Computed values

- IrRu on a SiO2 substrate: DFT-r2SCAN (remark: a learned potential made the glass) effective work function (EWF) 4.56 eV, Φm,vac (separated metal slab) 4.80 eV, work of adhesion Wad for rigid separation 0.742 J m⁻²
- GaTi on a ZrO2 substrate: DFT-r2SCAN (remark: a learned potential made the glass; this method failed a lab check: effective work function on HfO₂) effective work function (EWF) 3.96 eV
- Nb on amorphous SiO2: DFT-r2SCAN (remark: a learned potential made the glass) effective work function (EWF) 3.97 eV, Φm,vac (separated metal slab) 3.79 eV, work of adhesion Wad for rigid separation 2.47 J m⁻²
- Ta3Lu on a HfO2 substrate: DFT-r2SCAN (remark: a learned potential made the glass; this method failed a lab check: effective work function on HfO₂) effective work function (EWF) 3.43 eV
- Co3Al on a HfO2 substrate: DFT-r2SCAN (remark: a learned potential made the glass; this method failed a lab check: effective work function on HfO₂) effective work function (EWF) 3.97 eV
- Nb3Ni on a ZrO2 substrate: DFT-r2SCAN (remark: a learned potential made the glass; this method failed a lab check: effective work function on HfO₂) effective work function (EWF) 4.04 eV
- SbZr on a ZrO2 substrate: DFT-r2SCAN (remark: a learned potential made the glass; this method failed a lab check: effective work function on HfO₂) effective work function (EWF) 3.86 eV
- IrMo on amorphous ZrO2: DFT-r2SCAN (remark: a learned potential made the glass; this method failed a lab check: effective work function on HfO₂) effective work function (EWF) 4.35 eV
- La3Ti on a ZrO2 substrate: DFT-r2SCAN (remark: a learned potential made the glass; this method failed a lab check: effective work function on HfO₂) effective work function (EWF) 3.57 eV
- Ta3Ti on a ZrO2 substrate: DFT-r2SCAN (remark: a learned potential made the glass; this method failed a lab check: effective work function on HfO₂) effective work function (EWF) 3.83 eV
- Al3Ti on an Al2O3 substrate: DFT-r2SCAN (remark: a learned potential made the glass; this method failed a lab check: effective work function on HfO₂) effective work function (EWF) 3.79 eV
- NiTi on a SiO2 substrate: DFT-r2SCAN (remark: a learned potential made the glass) effective work function (EWF) 3.86 eV, Φm,vac (separated metal slab) 3.66 eV, work of adhesion Wad for rigid separation 2.24 J m⁻²
- HfRu on a SiO2 substrate: DFT-r2SCAN (remark: a learned potential made the glass) effective work function (EWF) 3.81 eV, Φm,vac (separated metal slab) 3.52 eV, work of adhesion Wad for rigid separation 1.98 J m⁻²
- InRu on a HfO2 substrate: DFT-r2SCAN (remark: a learned potential made the glass; this method failed a lab check: effective work function on HfO₂) effective work function (EWF) 3.95 eV
- Al3Co on a SiO2 substrate: DFT-r2SCAN (remark: a learned potential made the glass) effective work function (EWF) 4.09 eV, Φm,vac (separated metal slab) 4.22 eV, work of adhesion Wad for rigid separation 0.744 J m⁻²
- BeSi3 on amorphous Al2O3: DFT-r2SCAN (remark: a learned potential made the glass; this method failed a lab check: effective work function on HfO₂) effective work function (EWF) 3.77 eV
- CoSi on a ZrO2 substrate: DFT-r2SCAN (remark: a learned potential made the glass; this method failed a lab check: effective work function on HfO₂) effective work function (EWF) 4.11 eV
- Au3Ir on a HfSiO4 substrate: DFT-r2SCAN (remark: a learned potential made the glass; this method failed a lab check: effective work function on HfO₂) effective work function (EWF) 5.14 eV
- ReSi on a ZrO2 substrate: DFT-r2SCAN (remark: a learned potential made the glass; this method failed a lab check: effective work function on HfO₂) effective work function (EWF) 4.04 eV
- Ta3Be on a ZrO2 substrate: DFT-r2SCAN (remark: a learned potential made the glass; this method failed a lab check: effective work function on HfO₂) effective work function (EWF) 3.97 eV
- Sb3Ni on amorphous ZrO2: DFT-r2SCAN (remark: a learned potential made the glass; this method failed a lab check: effective work function on HfO₂) effective work function (EWF) 4.70 eV
- Pt3Ir on a SiO2 substrate: DFT-r2SCAN (remark: a learned potential made the glass) effective work function (EWF) 5.15 eV, Φm,vac (separated metal slab) 5.37 eV, work of adhesion Wad for rigid separation 0.464 J m⁻²
- IrSc on a SiO2 substrate: DFT-r2SCAN (remark: a learned potential made the glass) effective work function (EWF) 3.34 eV, Φm,vac (separated metal slab) 2.89 eV, work of adhesion Wad for rigid separation 1.98 J m⁻²
- Ru3W on a HfSiO4 substrate: DFT-r2SCAN (remark: a learned potential made the glass; this method failed a lab check: effective work function on HfO₂) effective work function (EWF) 4.55 eV